First-principles data

With r2SCAN+rVV10, we obtain for the band of the C-H stretch of CH2 bonded to C and N (the lower in wavenumber of 2 such; one mode per cell) at the reacting site before the step O-H* + O-Hf(NEtMe)3* → (O)2Hf(NEtMe)2* + HNEtMe (earlier: Hf(NEtMe)4 binds at O-H and loses NEtMe as HNEtMe) on a-SiO₂ surface at a coverage of 4.1 OH/nm² (1.5 nm² cell) (remark: not checked against measurements; one small patch, and a learned potential made the glass) an infrared intensity (per cell, field normal to the surface) of 3.1 km/mol. Calculations on the band of the Zr-F stretch of F bonded to two Zr (mixed with the antisymmetric Zr-F stretch of F bonded to three Zr; skeletal bend at Zr bonded to five F and three O; 6 modes per cell) on fluorinated monoclinic ZrO2(-111), with 18.0 F per nm² (1.3 nm² cell) with PBEsol (remark: not checked against measurements; less sure, as it couples to atoms that were held) yield an infrared intensity (per cell, field normal to the surface) of 59 km/mol. Calculations on the band of the Si-As stretch of AsH2 bonded to Si (mixed with the motion of the slab's own bonds; one mode per cell) at the reacting site after the step AsH3(g) → AsH2* + H* (at the two atoms of one dimer (bare Si and bare Ge)) on clean Si(001)-2×1 (2.4 nm² cell) with r2SCAN+rVV10 (remark: not checked against measurements; this method's intensities are noisy on Si and Ge, and weak ones by twofold or more; the product may have lower forms; less sure, as it couples to atoms that were held) yield an infrared intensity (per cell, field normal to the surface) of 1.2 km/mol. With PBEsol, we obtain for the band of the Al-O stretch of OH bonded to two Al and Hf (mixed with the motion of the slab's own bonds; skeletal bend at Al bonded to six O; one mode per cell) at the reacting site before the step O-HfCl3* + H2O → O-HfCl2(OH)* + HCl (earlier: HfCl4 binds at O-H and loses Cl as HCl) on hydroxylated (0001) surface of α-Al₂O₃ at a bridging OH coverage of 15.3 nm⁻² (1.4 nm² cell) (remark: not checked against measurements; less sure, as it couples to atoms that were held; rough, from few k-points) an infrared intensity (per cell, summed over both in-plane directions) of 280 km/mol. Calculations on the band of the C-C stretch of CH3 bonded to C (mixed with the rock of CH3 bonded to C; one mode per cell) at the reacting site after the step N-H* + Hf(NEtMe)4 → N-Hf(NEtMe)3* + HNEtMe on AlN(10-10), with one NH2 on each top Al and one H on each top N (0.9 nm² cell) with PBEsol (remark: not checked against measurements; the product may have lower forms) yield an infrared intensity (per cell, field normal to the surface) of 0.0 km/mol. With PBEsol, we obtain for the band of the twist of CH2 bonded to C and S (mixed with the rock of CH3 bonded to C; wag of CH2 bonded to C and S; one mode per cell) at the reacting site after the step OH* + EtSH → SEt* + H2O on hydroxylated monoclinic HfO₂(-111) with terminal and bridging OH densities of 2.3 and 2.3 nm⁻² respectively (1.3 nm² cell) (remark: not checked against measurements; the product may have lower forms) an infrared intensity (per cell, field normal to the surface) of 0.8 km/mol. With r2SCAN+rVV10, we obtain for the band of the antisymmetric Si-N stretch of NH bonded to two Si (one mode per cell) on β-Si3N4(0001) with 6.0 OH and 6.0 NH per nm² (1.5 nm² cell) (remark: not checked against measurements; less sure, as it couples to atoms that were held) an infrared intensity (per cell, field normal to the surface) of 57 km/mol.